Computed values

Sc4AuAg2Al (R-3m) by PET-OMAD-S (machine-learned potential) (remark: without LO-TO splitting) => highest optical phonon frequency at Γ 277 cm-1
Na2CdPbO4 (P2/m) by MACE-MPA-0 (machine-learned potential) (remark: without LO-TO splitting) => highest optical phonon frequency at Γ 477 cm-1
Sr4InSi3 (Pmm2) by MACE-MPA-0 (machine-learned potential) (remark: without LO-TO splitting) => highest optical phonon frequency at Γ 273 cm-1
In2GaAl2Sb5 (I-4m2) by DFT-PBEsol (remark: without LO-TO splitting) => highest optical phonon frequency at Γ 317 cm-1
C8H10 (Pbca), (100)-plane biaxial strain: -4.5%, cell clamped out of plane by HSE06+D3 (remark: without LO-TO splitting) => highest optical phonon frequency at Γ 3440 cm-1
Hg2Zn2S3Te (Cm) by SevenNet-l3i5 (machine-learned potential) (remark: without LO-TO splitting) => highest optical phonon frequency at Γ 289 cm-1
MgAg2TeSe4 (Imma) by SevenNet-0 (machine-learned potential) (remark: without LO-TO splitting) => highest optical phonon frequency at Γ 205 cm-1
AlNb2Mo (Fm-3m) by DFT (LDA) (remark: without LO-TO splitting) => highest optical phonon frequency at Γ 324 cm-1
Ta5W3 (Im-3m) by rev-vdW-DF2 (remark: without LO-TO splitting) => highest optical phonon frequency at Γ 194 cm-1
Ag2HgSiS3Te (Cm) by PET-OMAD-S (machine-learned potential) (remark: without LO-TO splitting) => highest optical phonon frequency at Γ 492 cm-1
Fe3Pt4Ga (Pmmm) by PET-OMat-S (machine-learned potential) (remark: without LO-TO splitting) => highest optical phonon frequency at Γ 251 cm-1
Ba3SiO (Imma) by SG4 (remark: without LO-TO splitting) => highest optical phonon frequency at Γ 310 cm-1